DFT results

(110)-oriented rocksalt ZrN surface [Fm3̄m, #225], thickness t = 6.5 Å; DFT-PBEsol (remark: doubtful: it includes the strain energy of another functional's geometry); surface formation energy: 2.93 J m⁻²
ordered GaSe₀.₅S₀.₅, sheet; DFT-PBEsol (remark: doubtful); conduction band minimum below the vacuum level: 3.84 eV
Nb2VCN2 [I4/mmm]; PET-OMat-S (machine-learned potential); arithmetic mean of the Voigt and Reuss shear moduli: 130.0 GPa; VRH Young's modulus: 334.6 GPa; C11: 484.3 GPa; C12: 270.7 GPa; C13: 116.5 GPa; C33: 422.1 GPa
Si₇Ge₆Sn [Cm, #8], neutral V_{Si} (site 7 of 7), periodic cell with 42 atoms; DFT-PBEsol (remark: doubtful: a label or description may not fit the structure that was computed); average outward relaxation of the first-neighbor shell around the defect: -0.564 Å; maximum host-atom displacement Δr_max: 1.946 Å
AuSe [C2/m], (010) surface, 3.7 Å film; DFT-PBE; electronic DOS in a window of about ±0.2 eV centered on the Fermi energy: 0.215 states/eV per atom
ordered MoS₀.₇₅Te₁.₂₅, sheet; DFT-PBE; electronic DOS in a window of about ±0.4 eV centered on the Fermi energy: 0.342 states/eV per atom
ordered PbS₀.₅Se₀.₅ [R3̄m, #166], neutral Hᵢ, 28-atom supercell under +1.5% (0001) biaxial strain ({111} of the parent cubic lattice); DFT-PBEsol; maximum host-atom displacement Δr_max: 0.255 Å
AsI3 [R-3]; DFT (LDA); harmonic average of the effective mass of holes over crystal directions: 0.817 m₀; arithmetic mean of the Voigt and Reuss shear moduli: 14.63 GPa; VRH Young's modulus: 37.29 GPa; C11: 51.18 GPa; C12: 15.56 GPa; C13: 17.41 GPa
ordered Hf₀.₅Zr₀.₅S₂ [C2/m, #12]; DFT (LDA); E_f: -1.82 eV per atom
face-centered cubic Rh; PW91; electronic DOS in a window of about ±0.2 eV centered on the Fermi energy: 1.391 states/eV per atom; ⟨vF⟩: 5.787 10⁵ m/s
B1 AgBr, neutral V_{Br}, periodic cell with 32 atoms; DFT-PBEsol; average outward relaxation of the first-neighbor shell around the defect: -0.843 Å; maximum host-atom displacement Δr_max: 0.843 Å
Sn₃MoS₈ [R3̄m, #166], Sb_{S} (next to 3 Sn), substituted fraction x = 1/16; PET-OMAD-S (machine-learned potential); substitutional energy: 0.29 eV
In₂Ag₃Au₃ [P2, #3], neutral Ag_{Au} (next to 6 Ag and 6 Au), 32-atom cell, μi = μi(pure element); r²SCAN+D3(BJ) (remark: doubtful: it includes the strain energy of another functional's geometry); formation energy: -0.03 eV
ordered In₀.₅Ga₀.₅AlO₃ [Cm, #8], neutral Oᵢ, periodic cell with 30 atoms; DFT-PBEsol; computed widest band gap in the vicinity of the Fermi level: 2.627 eV; computed E_LUMO − E_HOMO: 2.627 eV
CoNi2Si3Ge3 [Imm2]; DFT-PBE; mean interatomic distance between germanium and its 4 nearest neighbouring atoms: 2.409 Å
TaPt3 [Pmmn], (100) surface, 4.6 Å film; DFT-PBEsol; WF: 5.40 eV